{"formula": "orthorhombic VTcBC", "sg": "Cmcm, orthorhombic", "xc": "r²SCAN", "density [g/cm³]": 7.53, "energy above competing phases [meV/atom]": 3, "cohesive energy [eV/atom]": 6.70, "states at Fermi level [per eV per atom]": 0.42}
{"formula": "tetragonal ZnBe2N2", "sg": "I4/mmm, tetragonal", "xc": "r²SCAN", "density [g/cm³]": 3.68, "energy above competing phases [meV/atom]": 26, "cohesive energy [eV/atom]": 4.53}
{"formula": "InGaO3", "sg": "R3c", "xc": "r²SCAN", "density [g/cm³]": 7.03, "energy above competing phases [meV/atom]": 45, "cohesive energy [eV/atom]": 4.68}
{"formula": "rhombohedral Mn2Co3Ge", "sg": "R-3m, rhombohedral", "xc": "r²SCAN", "density [g/cm³]": 7.73, "cohesive energy [eV/atom]": 4.24, "states at Fermi level [per eV per atom]": 0.63}
{"formula": "trigonal NaAlP2S6", "sg": "P-31c, trigonal", "xc": "r2SCAN+rVV10", "density [g/cm³]": 2.43, "energy above competing phases [meV/atom]": 19, "cohesive energy [eV/atom]": 3.80}
{"formula": "CaAl4O7", "sg": "R-3", "xc": "r2SCAN+rVV10", "density [g/cm³]": 2.41, "energy above competing phases [meV/atom]": 296, "cohesive energy [eV/atom]": 6.18, "measured": "CaAl4O7 (C2/c): density = 2.9 g/cm³"}
{"formula": "rhombohedral La3Ni2Ge3", "sg": "R-3m, rhombohedral", "xc": "r²SCAN", "density [g/cm³]": 6.65, "cohesive energy [eV/atom]": 4.82, "states at Fermi level [per eV per atom]": 1.048}
{"formula": "Na2PdH5", "sg": "P4/mmm", "xc": "r²SCAN", "density [g/cm³]": 2.81, "energy above competing phases [meV/atom]": 19, "cohesive energy [eV/atom]": 2.50, "states at Fermi level [per eV per atom]": 0.07}
{"formula": "tetragonal Mg2PdPt", "sg": "P4/mmm, tetragonal", "xc": "r²SCAN", "density [g/cm³]": 9.35, "energy above competing phases [meV/atom]": 9, "cohesive energy [eV/atom]": 4.12, "states at Fermi level [per eV per atom]": 0.22}
{"formula": "Cs3Sn2Br9", "sg": "Pnma", "xc": "r2SCAN+rVV10", "density [g/cm³]": 4.48, "energy above competing phases [meV/atom]": 19, "cohesive energy [eV/atom]": 3.02}
{"formula": "hexagonal Tc2Os", "sg": "P63/mmc, hexagonal", "xc": "r²SCAN", "density [g/cm³]": 15.13, "energy above competing phases [meV/atom]": 21, "cohesive energy [eV/atom]": 6.93, "states at Fermi level [per eV per atom]": 0.83}
{"formula": "cubic Cs2NaCoF6", "sg": "Fm-3m, cubic", "xc": "r2SCAN+rVV10", "density [g/cm³]": 4.80, "energy above competing phases [meV/atom]": 12, "cohesive energy [eV/atom]": 4.11}